DFT results

With DFT-r2SCAN, we obtain for an In atom (bonded to 5 O at 2.05 to 2.33 Å) in low-density a-InGaZnO4 model with ρ = 5.24 g·cm⁻³ (defect-free, quenched sample 3) (remark: such values missed their lab check, which had only other elements; a learned potential made the glass; the sign means little, as η is near 1) a nuclear quadrupole interaction constant C_Q(¹¹⁵In) of 195 MHz and an electric-field-gradient (EFG) asymmetry η of 0.95.